DFT results

Si substituting for Mo at the (114)[1-10] symmetric tilt grain boundary in C11b MoSi2, substituting on the most open Mo site, one antisite atom per 0.81 nm²
functional: DFT (r2SCAN)
remark: not checked against measurements
segregation energy from substitutional solution in the MoSi$_{2}$ bulk (negative when the solute is bound): -2.36 eV

Ru in place of Mo at the MoSi$_{2}$(110) (tetragonal) / TiN(111) (Ti-terminated) coincidence interface, one solute atom per 0.71 nm², matched at 4:9 surface cells, rotated by 0.1°, TiN strained by 0.9% and 0.6%
functional: DFT (PBEsol)
remark: not checked against measurements; an idealized interface, with no sites tried inside the TiN
E$_{seg}$,min (from a substitutional site in bulk MoSi$_{2}$, negative if bound): -0.83 eV

Al substituting for Mo at the coincidence interface of tetragonal MoSi2(110) with two sheets of graphene, one solute atom per 0.71 nm², matched at 4:13 surface cells, rotated by 13.9°, graphene strained by 2.1% and 1.8%
functional: rev-vdW-DF2
remark: not checked against measurements; an idealized interface, with no sites tried inside the graphene
E$_{seg}$,min (from a substitutional site in bulk MoSi$_{2}$, negative if bound): -2.96 eV

P substituting for Si at the coincidence interface of tetragonal MoSi2(110) with β-Si3N4(0001), one solute atom per 0.53 nm², matched at 3:1 surface cells, rotated by 29.9°, Si3N4 strained by 3.1% and 2.8%
functional: DFT (PBEsol)
remark: not checked against measurements; an idealized interface, with no sites tried inside the Si3N4
E$_{seg}$,min (from a substitutional site in bulk MoSi$_{2}$, negative if bound): -0.68 eV

Mn on the Mo site at the tetragonal MoSi$_{2}$(110)/O-terminated α-quartz SiO$_{2}$(0001) coincidence interface, one solute atom per 1.59 nm², matched at 9:7 surface cells, rotated by 19°, SiO2 strained by 4.4% and 4%
functional: DFT (r2SCAN)
remark: not checked against measurements; an idealized interface, with no sites tried inside the SiO2; the partner has distorted
E$_{seg}$,min (from a substitutional site in bulk MoSi$_{2}$, negative if bound): -2.01 eV